{"compound": "Al2O3-covered GaN(0001)", "system": "O atom (bonded to 3 Al at 1.81 to 1.88 Å; 5.4 Å from the defect's centre; 3.2 Å into the amorphous Al2O3 from the interface at the Ga face (0001) of GaN) at an O vacancy (charge 0; 1.1 Å into the amorphous Al2O3 from the interface at the Ga face (0001) of GaN) in a stack", "method": "HSE06 ΔSCF", "remark": "atoms' shifts narrowly missed their lab check; one small model of the interface; the glass has partly ordered; not converged with the cell's size", "change in the same atom's O 1s binding energy on introducing the defect [eV]": -0.14}
{"compound": "A-type La2O3", "system": "Zr incorporated on the La sublattice, charge -1, atom: O with 1 Zr at 2.13 Å and 4 La at 2.74 to 2.75 Å, 2.1 Å from the defect", "method": "HSE06 ΔSCF on r2SCAN geometries", "remark": "such values missed their lab check", "O 1s BE shift referenced to the same crystallographic site in the pristine host [eV]": 0.30, "O 1s binding energy minus its site-averaged value in the defect-free lattice [eV]": 0.04}
{"compound": "Mo(110)/a-Al2O3/Mo(110) (+6.2 O/nm²)", "system": "O atom (bonded to 3 Al at 1.75 to 1.94 Å; 2.4 Å from the defect's centre; 3.0 Å into the amorphous Al2O3 from the electrode's outer plane) at an O vacancy (1.2 Å outside the electrode's outer plane) in a stack", "method": "LAK ΔSCF on r2SCAN geometries", "remark": "atoms' shifts narrowly missed their lab check; one small model of the interface; the stack has a lower, rebuilt form; the shift's zero is unsure by a few tenths of an eV", "O 1s binding energy minus its average over sites 3 to 5.5 Å from the metal in amorphous Al2O3 without the defect [eV]": -0.69}
{"compound": "SiO2 on 4H-SiC(11-20)", "system": "O atom (bonded to 2 Si at 1.58 to 1.59 Å with an angle of 161°; 4.7 Å from the defect's centre; 4.9 Å into the amorphous SiO2 from the interface) at an O vacancy (charge 0; 2.0 Å into the amorphous SiO2 from the interface) in a stack", "method": "HSE06 ΔSCF", "remark": "atoms' shifts narrowly missed their lab check; one small model of the interface", "O 1s CLS vs. mean BE inside defect-free a-SiO2 [eV]": -0.04}
{"compound": "amorphous oxide with a metal composition of In:Ga:Zn = 2:1:3", "system": "O atom (neighbours Zn at 1.91 Å (which has 4 O), In at 2.06 Å (5 O), In at 2.14 Å (4 O); 3.15 Å from the defect) at an O vacancy (charge 0; the missing O was bonded to 1 In and 3 Zn; nearest metals In at 1.4 Å, Zn at 1.9 Å, Zn at 2.0 Å, Zn at 2.2 Å and Zn at 3.2 Å)", "method": "r2SCAN ΔSCF", "remark": "not checked against measurements; a learned potential made the glass", "O 1s core-level shift (CLS) from the mean O binding energy in the pristine film [eV]": -0.34}
{"compound": "clean (010)-oriented NiSi surface (Pnma convention, b shorter than a and c)", "system": "O atom (bonded to C, and to Si of the surface) of intact adsorbed HCHO, adsorbed at an areal density of 0.89/nm²", "method": "r2SCAN ΔSCF on r2SCAN+rVV10 geometries", "remark": "not checked against measurements; the thin slab distorts; the surface is metastable, as it has a lower form", "ΔBE(O 1s) vs. O bonded to C in HCHO(g) (adsorbate-free surface work function Φ added) [eV]": -3.67, "O 1s BE shift, initial-state part (adsorbate-free surface WF added, reference: O bonded to C in gas-phase HCHO) [eV]": 0.13, "O 1s BE shift due to final-state effects, referenced to O bound to C in HCHO vapor (WF of the adsorbate-free surface added to the BE) [eV]": -3.80}
{"compound": "non-crystalline HfO2 layer over a non-crystalline InGaZnO4 underlayer", "system": "O atom (bonded to 2 Ga at 1.86 to 1.91 Å, 1 Zn at 1.93 Å and 1 In at 2.27 Å; 4.5 Å from the defect's centre; 4.8 Å into the amorphous InGaZnO4 from the interface) at an O vacancy with added 2 H (charge +2; 5.1 Å into the amorphous InGaZnO4 from the interface) in a stack", "method": "PBEsol ΔSCF on HSE06 geometries", "remark": "atoms' shifts narrowly missed their lab check; one small model of the interface; includes a wider rearrangement of the stack; the passivant doesn't stay bonded at the defect", "change in the same atom's O 1s binding energy on introducing the defect [eV]": 0.65, "O 1s chemical shift due to initial-state effects, relative to the same atom in the defect-free system [eV]": 0.48, "final-state (screening) contribution to the O 1s binding energy shift relative to the same atom in the defect-free structure [eV]": 0.17}
{"compound": "amorphous Ga-Zn oxide (Ga:Zn = 2:1)", "system": "O atom (neighbours Ga at 1.86 Å (which has 4 O), Ga at 1.87 Å (4 O), Ga at 1.92 Å (4 O); 3.98 Å from the defect) at an O vacancy holding one H (charge +1; as H on metal; the missing O was bonded to 2 Ga and 1 Zn; nearest metals Ga at 1.7 Å, Zn at 2.0 Å, Ga at 2.5 Å, Zn at 2.9 Å and Ga at 3.1 Å)", "method": "LAK ΔSCF on r2SCAN geometries", "remark": "not checked against measurements; a learned potential made the glass; includes a lasting rearrangement of the glass; without the cell's charged background, about 0.2 eV higher per unit of positive charge", "O 1s core-level shift (CLS) from the mean O binding energy in the pristine film [eV]": 0.44}